| Formula | Space group | Case | Method | Electronic DOS in a window of about ±0.4 eV centered on the Fermi energy [states/eV per atom] | Spin polarization near the Fermi level [%] | Total magnetic moment per cell [Bohr magnetons] | Maximum site-projected spin moment [Bohr magnetons] |
|---|---|---|---|---|---|---|---|
| Co₂GaNb | Fm3̄m | Sn at the Ga position, 1 in every 8 substituted | PBEsol | 0.551 | -11.21 | 16.87 | 1.061 |